Calculated properties

CoRuAl₂ in Fm-3m
functional: r²SCAN
electrons per atom (filled shells, Co 3d): 8.0
band centre from the Fermi level (filled shells, Co 3d): -1.47 eV
electrons per atom (filled shells, Ru 4d): 7.7
band centre from the Fermi level (filled shells, Ru 4d): -2.40 eV
electrons per atom (filled shells, Al 3p): 2.1
band centre from the Fermi level (filled shells, Al 3p): -3.94 eV

SrCo₃(P₂O₇)₂ in P2₁/c
functional: r2SCAN+U
electrons per atom (filled shells, Co 3d): 7.2
band centre from the valence band top (filled shells, Co 3d): -2.33 eV
electrons per atom (filled shells, P 3p): 1.1
band centre from the valence band top (filled shells, P 3p): -6.09 eV
electrons per atom (filled shells, O 2p): 5.1
band centre from the valence band top (filled shells, O 2p): -3.75 eV

Ca₂Pt₄Zn₅ in Fmmm
functional: r²SCAN
unscreened plasma energy of free electrons: 3.90 eV
least unscreened plasma energy over polarisations: 2.23 eV
lowest plasmon: 11.08 eV
plasmonic quality −ε1/ε2 at 633 nm: 0.63
sunlight absorbed by an opaque piece: 38 %
daylight through a 10 nm film: 33 %

TaNiSe₃ in P2₁/m
functional: r2SCAN+rVV10
colour CIELAB (L*): 68
colour CIELAB (a*): 1
colour CIELAB (b*): 6
colour CIELAB (C*): 6